First-principles data

* ordered PbSnTe1.5Se0.5 (space group Cm): r²SCAN+rVV10 (remark: doubtful: the cell and its end members may not have kept one structure) energy relative to the composition-weighted average of PbSnSe2 and PbSnTe2 in their P21/m forms 35.40 meV per atom
* ordered PbSnTe1.25Se0.75 (space group Cm): PET-OMAD-S (machine-learned potential) (remark: doubtful: it includes the strain energy of another functional's geometry) energy relative to the composition-weighted average of PbSnSe2 and PbSnTe2 in their P21/m forms 40.53 meV per atom